When the gas-phase insertion MoHCp(CO)3 + SiCl2 → Mo(SiHCl2)Cp(CO)3 is calculated with transition-state theory with Eckart tunneling on ωB97M-V//ωB97X-D3(BJ) (remark: this method missed its lab check on rates; may be far slower at low pressure), the log10 of the rate constant in cm³ molecule⁻¹ s⁻¹ (100 °C, high-pressure limit) is -22.6, the log10 of the rate constant in cm³ molecule⁻¹ s⁻¹ (200 °C, high-pressure limit) is -21.1, the log10 of the rate constant in cm³ molecule⁻¹ s⁻¹ (300 °C, high-pressure limit) is -20.2 and the log10 of the rate constant in cm³ molecule⁻¹ s⁻¹ (400 °C, high-pressure limit) is -19.5.